Calculated properties

At the transition-state theory on r2SCAN+rVV10 level, a lone Cu ad-atom on Ru(0001) (remark: this method missed its lab check on barriers; the program warned about an electronic state) shows a jump rate per path along the easiest diffusion direction at 25 °C of 1.5e+10 s⁻¹ and a jump rate per path along the easiest diffusion direction at 100 °C of 4.1e+10 s⁻¹.
At the transition-state theory on RPBE with r2SCAN+rVV10's prefactor level, a single Ru adatom on Au-substituted Cu(111) (Au in 1/4 of the top layer) (remark: not checked against measurements; the added element's arrangement is assumed) shows a jump rate per path along the easiest diffusion direction at 25 °C of 9.6e+06 s⁻¹, a jump rate per path along the easiest diffusion direction at 100 °C of 1.2e+08 s⁻¹, a jump rate per path along the easiest diffusion direction at 250 °C of 2.2e+09 s⁻¹ and a jump rate per path along the easiest diffusion direction at 400 °C of 1.1e+10 s⁻¹.